Ta4CN3 (space group Pm) / r2SCAN+SOC / E_form: -0.89 eV/atom
InCuPtSc (space group F-43m) / HSE06 hybrid DFT / bulk modulus K: 128 GPa
CaLaPdAu (space group Amm2) / OFR2 (remark: doubtful: it includes the strain energy of another functional's geometry) / E_form: -0.80 eV/atom
Ga4Te3SSe2 (space group Cm) / GGA-PBEsol (remark: doubtful) / low-frequency dielectric constant: 9.9
Zn3PbTeSe3 (space group Pm) / HSE06 hybrid DFT / calculated bandgap: 1.68 eV
Zn3CdMg2Te6 (space group P3m1) / ωB97X / calculated minimum vertical band gap: 6.232 eV
CaGe2Ir2 (space group I4/mmm) / HISS / calculated bandgap: 0.00 eV
Sn3ZnRu4La2 (space group P-4m2) / MS1 / calculated bandgap: 0.00 eV
Al3InN4 (space group P3m1) / DFT-LDA / average volume per atom: 11.4 Å3/atom
Ga2InAlAs3Sb (space group Amm2), +4.5% biaxial strain in the (001) plane / DFT-LDA / average volume per atom: 26.0 Å3/atom
AlMo (space group P4/nmm) / HSE12s+SOC / calculated bandgap: 0.00 eV
WRu2Ni (space group P4/mmm), -2% uniaxial strain along [001] / r2SCAN-L / average DOS within approximately ±0.2 eV of the Fermi level: 0.595 states/eV per atom / average electron speed at the Fermi level: 4.539 10⁵ m/s / strain energy per atom: 3.825 meV/atom / stress along the uniaxial loading direction (positive for tension): -4.325 GPa
CdIr7 (space group Fm-3m) / GGA-PBEsol / polycrystalline longitudinal sound velocity: 5.203 km s⁻¹ / transverse acoustic velocity v_T in polycrystalline form: 2.884 km s⁻¹ / Debye temperature from elastic constants: 392.4 K
SnMgO3 (space group R3c) / TM / average volume per atom: 11.2 Å3/atom
Hf3Se2S3Te (space group P1) / r2SCAN+D3(BJ) / harmonic average of the effective mass of holes over crystal directions: 0.324 m_0 / maximum zone-centre vibrational frequency of the computational cell: 307.6 cm-1 / alloy formation enthalpy from the R3 parent compounds Hf3Se5Te and Hf3S5Te: -0.033 meV/atom
Zn2NiSc3 (space group P4/mmm) / r2SCAN+rVV10 / E_form: -0.44 eV/atom